According to PBE+U, RbMnZn3F9 [P-6c2] has a lattice constant a of 7.359 Å and a lattice constant c of 11.54 Å.
At the GGA-PBE level, CoPd2Ni3 [Amm2] (-1.2% biaxial strain in the (001) plane) shows a lattice constant a of 3.707 Å, a lattice constant b of 3.703 Å, a lattice constant c of 10.84 Å, a density of 10.00 g/cm³, a mean distance to the nearest neighbour of 2.502 Å and a shortest distance from Pd to its first shell of neighbours of 2.620 Å.
According to GGA-PBE, ordered Sn0.2Ge0.4Si0.4 [R3m] (at 1 GPa) has a lattice constant a of 4.099 Å, a lattice constant c of 50.19 Å, a density of 4.367 g/cm³, a mean distance to the nearest neighbour of 2.454 Å, a shortest distance from Ge to its first shell of neighbours of 2.408 Å and a longest distance from Ge to its first shell of neighbours of 2.671 Å.
According to GGA-PBEsol, PdNi3Sn4 [Pm] (under biaxial strain of +3% in the (100) plane) has a lattice constant a of 5.674 Å, a lattice constant b of 3.924 Å, a lattice constant c of 6.178 Å, a density of 9.143 g/cm³, a mean distance to the nearest neighbour of 2.554 Å and a shortest distance from Sn to its first shell of neighbours of 2.496 Å.